Within r2SCAN+rVV10, the band of the Si-H stretch of SiH bonded to three Si (one mode per cell) at the reacting site after the step SiH4(g) → SiH3* + H* (at two bonded surface atoms (bare Si and bare Si)) on otherwise H-terminated Si(110) (1.3 nm² cell) (remark: the product may have lower forms) is found to have an ω_harm of 2140 cm⁻¹, a Morse estimate of the anharmonic vibrational wave number of 2060 cm⁻¹ and an ω_harm (D in place of H) of 1539 cm⁻¹. Within PBEsol, the band of the torsion of OH bonded to Ga (the 4th highest in wavenumber of 4 such; one mode per cell) on GaN(0001) with a full mixed monolayer on the first-layer Ga atoms (75% OH, 25% H₂O) (1.0 nm² cell) (remark: the slab has an unscreened polarization field) is found to have an ω_harm of 392 cm⁻¹. Within rev-vdW-DF2, the band of the scissor of SiH2 bonded to two O (one mode per cell) at the reacting site after the step O-SiH2I* + H2O → O-SiH2(OH)* + HI (earlier: SiH2I2 binds at O-H and loses I as HI) on (101) surface of α-cristobalite SiO₂ with 4.9 Q³ silanols/nm² (1.6 nm² cell) (remark: such values missed their lab check in r2SCAN+rVV10; the product may have lower forms) is found to have an ω_harm of 946 cm⁻¹. Within rev-vdW-DF2, the band of the symmetric Si-C stretch of CH3 bonded to Si (mixed with the rock of CH3 bonded to Si; 2 modes per cell) at the reacting site after the step N-H* + SiMe3(NMe2) → N-SiMe2(NMe2)* + CH4 on β-Si3N4(0001) with 6.0 NH2 and 6.0 NH per nm² (1.5 nm² cell) (remark: such values missed their lab check in r2SCAN+rVV10; the product may have lower forms) is found to have a harmonic vibrational frequency (intensity-weighted average) of 674 cm⁻¹. A Mg substitutional on Hf next to a H interstitial defect in monoclinic hafnium dioxide (space group P2₁/c) (charge -1, C1 symmetry, local vibrational mode: the highest of 3, mainly a stretch of O-H) was studied in RPBE at r2SCAN's lattice (remark: rough, as the stretch pulls hard on its neighbours), where its harmonic vibrational wavenumber equals 2937 cm⁻¹. gaseous Hf(O)H2 (name: dihydridooxohafnium) was studied in ωB97X-D3(BJ), where its harmonic frequency ω_1 (of 6 modes, lowest first) equals 379 cm⁻¹, its harmonic frequency ω_2 (of 6 modes, lowest first) equals 507 cm⁻¹, its harmonic frequency ω_3 (of 6 modes, lowest first) equals 634 cm⁻¹, its harmonic frequency ω_4 (of 6 modes, lowest first) equals 975 cm⁻¹, its harmonic frequency ω_5 (of 6 modes, lowest first) equals 1588 cm⁻¹ and its harmonic frequency ω_6 (of 6 modes, lowest first) equals 1621 cm⁻¹. The band of the torsion of SiH bonded to Ge (mixed with the bend of H bonded to Ge and Si; one mode per cell) at the reacting site after the step SiH3* → SiH* + H2(g) (at two bonded surface atoms (Ge-SiH3 and Ge-H)) on otherwise H-covered Ge(110) (1.4 nm² cell) was studied in PBEsol (remark: the product may have lower forms), where its ω_harm equals 413 cm⁻¹. A Ge substitutional on Al next to a N substitutional on O in α-aluminium oxide (charge 0, C1 symmetry, local vibrational mode: the only one) was studied in HSE06 at r2SCAN's lattice (remark: its lab check passed, but had no case like this), where its harmonic vibrational wavenumber equals 945 cm⁻¹. gaseous SbOF2⁻ (singlet, anion of: difluorooxoantimony) was studied in ωB97X-D3(BJ), where its harmonic frequency ω_1 (of 6 modes, lowest first) equals 185 cm⁻¹, its harmonic frequency ω_2 (of 6 modes, lowest first) equals 215 cm⁻¹, its harmonic frequency ω_3 (of 6 modes, lowest first) equals 260 cm⁻¹, its harmonic frequency ω_4 (of 6 modes, lowest first) equals 503 cm⁻¹, its harmonic frequency ω_5 (of 6 modes, lowest first) equals 526 cm⁻¹ and its harmonic frequency ω_6 (of 6 modes, lowest first) equals 861 cm⁻¹. Within ωB97X-D3(BJ), gaseous MoCl2Br (name: bromodichloromolybdenum) is found to have a harmonic frequency ω_1 (of 6 modes, lowest first) of 64 cm⁻¹, a harmonic frequency ω_2 (of 6 modes, lowest first) of 80 cm⁻¹, a harmonic frequency ω_3 (of 6 modes, lowest first) of 96 cm⁻¹, a harmonic frequency ω_4 (of 6 modes, lowest first) of 304 cm⁻¹, a harmonic frequency ω_5 (of 6 modes, lowest first) of 426 cm⁻¹ and a harmonic frequency ω_6 (of 6 modes, lowest first) of 455 cm⁻¹. Within r²SCAN, a Mg substitutional on Si next to a H interstitial defect in 4H-carborundum (4H polytype, charge 0, C1 but nearly Cs symmetry, local vibrational mode: the 3rd highest of 3, in a phonon gap) (remark: its lab check passed, but had no case like this; a nearby empty level may soften the modes too much; less sure, as it changed much in a smaller cell) is found to have a harmonic vibrational wavenumber of 694 cm⁻¹. gaseous AlBr2I⁻ (doublet, anion of: dibromoiodoaluminium) was studied in ωB97X-D3(BJ), where its harmonic frequency ω_1 (of 6 modes, lowest first) equals 66 cm⁻¹, its harmonic frequency ω_2 (of 6 modes, lowest first) equals 72 cm⁻¹, its harmonic frequency ω_3 (of 6 modes, lowest first) equals 113 cm⁻¹, its harmonic frequency ω_4 (of 6 modes, lowest first) equals 281 cm⁻¹, its harmonic frequency ω_5 (of 6 modes, lowest first) equals 352 cm⁻¹ and its harmonic frequency ω_6 (of 6 modes, lowest first) equals 376 cm⁻¹. Within ωB97X-D3(BJ), gaseous SiFBr (name: bromofluorosilylene) is found to have a harmonic frequency ω_1 (of 3 modes, lowest first) of 228 cm⁻¹, a harmonic frequency ω_2 (of 3 modes, lowest first) of 436 cm⁻¹ and a harmonic frequency ω_3 (of 3 modes, lowest first) of 861 cm⁻¹. gaseous MoHF2⁺ (triplet, cation of: difluorohydridomolybdenum) was studied in ωB97X-D3(BJ), where its harmonic frequency ω_1 (of 6 modes, lowest first) equals 78 cm⁻¹, its harmonic frequency ω_2 (of 6 modes, lowest first) equals 194 cm⁻¹, its harmonic frequency ω_3 (of 6 modes, lowest first) equals 636 cm⁻¹, its harmonic frequency ω_4 (of 6 modes, lowest first) equals 801 cm⁻¹, its harmonic frequency ω_5 (of 6 modes, lowest first) equals 838 cm⁻¹ and its harmonic frequency ω_6 (of 6 modes, lowest first) equals 2066 cm⁻¹. A C substitutional on O next to a H interstitial defect in β-gallia (charge +1, at a 3-fold site of O, C1 symmetry, local vibrational mode: the highest of 4, mainly a stretch of O-H) was studied in RPBE at r2SCAN's lattice (remark: rough, as the stretch pulls hard on its neighbours), where its harmonic vibrational frequency (80-site supercell, single k-point) equals 2259 cm⁻¹. Within r²SCAN, a N substitutional on O in indium gallium zinc oxide (space group P2/m) (Ga and Zn ordered in rows, charge +4, C1 symmetry, local vibrational mode: the 2nd highest of 3 found about its light atoms, an asymmetric O-N-O stretch) (remark: its lab check passed, but had no case like this; further local modes may be missing) is found to have a harmonic vibrational wavenumber of 925 cm⁻¹ and a harmonic frequency ω with nitrogen-15 substituted for the defect's nitrogen-14 atom of 906 cm⁻¹. gaseous OsI2⁺ (sextet, cation of: osmium diiodide) was studied in ωB97X-D3(BJ), where its harmonic frequency ω_1 (of 3 modes, lowest first) equals 43 cm⁻¹, its harmonic frequency ω_2 (of 3 modes, lowest first) equals 223 cm⁻¹ and its harmonic frequency ω_3 (of 3 modes, lowest first) equals 281 cm⁻¹. Within r2SCAN+rVV10, the band of the Hf-Cl stretch of Cl bonded to Hf (the higher in wavenumber of 2 such; one mode per cell) at the reacting site after the step HfCl4 → HfCl3* + Cl* on bare GaAs(110) (1.4 nm² cell) (remark: the product may have lower forms) is found to have an ω_harm of 409 cm⁻¹. gaseous RuOF2⁺ (quartet, cation of: difluorooxoruthenium) was studied in ωB97X-D3(BJ) (remark: a ground state's spin is unsure), where its harmonic frequency ω_1 (of 6 modes, lowest first) equals 139 cm⁻¹, its harmonic frequency ω_2 (of 6 modes, lowest first) equals 188 cm⁻¹, its harmonic frequency ω_3 (of 6 modes, lowest first) equals 270 cm⁻¹, its harmonic frequency ω_4 (of 6 modes, lowest first) equals 756 cm⁻¹, its harmonic frequency ω_5 (of 6 modes, lowest first) equals 817 cm⁻¹ and its harmonic frequency ω_6 (of 6 modes, lowest first) equals 1073 cm⁻¹. Within PBEsol at r2SCAN's lattice, a F interstitial defect next to a H interstitial defect in monoclinic zirconium oxide (charge 0, C1 symmetry, local vibrational mode: the 2nd highest of 2, a bend or wag of H across its bond to O) (remark: the structure may be metastable in r2SCAN) is found to have a harmonic vibrational wavenumber of 882 cm⁻¹. The band of the antisymmetric C-H stretch of CH3 bonded to C (2 modes per cell) at the reacting site after the step EtSH → SEt* + H* (EtSH dissociates at a bond to H) on adsorbate-free Mo(110) (1.1 nm² cell) was studied in PBEsol (remark: such values missed their lab check in r2SCAN+rVV10; the product may have lower forms), where its harmonic vibrational frequency (intensity-weighted average) equals 3029 cm⁻¹. The band of the umbrella of CH3 bonded to Si (3 modes per cell) at the reacting site after the step Si-H* + SiMe3(NMe2) → Si-SiMe3* + HNMe2 on hydrogen-covered (100) face of Si₀.₅Ge₀.₅ (2×1 phase, one H bound to each dimer atom) (1.2 nm² cell) was studied in PBEsol (remark: one random arrangement of the alloy; the product may have lower forms), where its harmonic vibrational frequency (intensity-weighted average) equals 1200 cm⁻¹. Within HSE06 at r2SCAN's lattice, a H interstitial defect next to a H interstitial defect in cuprite (dicopper oxide) (charge 0, C1 symmetry, local vibrational mode: the 3rd highest of 6 found about its light atoms) (remark: the structure may be metastable in r2SCAN; the defect has a further local mode, which wasn't calculated) is found to have a harmonic vibrational wavenumber of 1254 cm⁻¹.